Calculations on a free-standing (001) film of 6 cation layers cut from polar orthorhombic (Pca21) ZrO2 (polar axis c, 1×2 cell, with 2 × (OH⁻ added on the positive face and H⁺ added on the negative face), doped with 1 Sn for Zr per 53 Å² cell, dopants in the outermost cation layer at the polarization's positive face) with PBEsol on r2SCAN+rVV10 geometries (remark: the same calculation in r2SCAN+rVV10 missed its lab check) yield a segregation energy from the film's middle (negative if favorable) of -0.465 eV per Sn.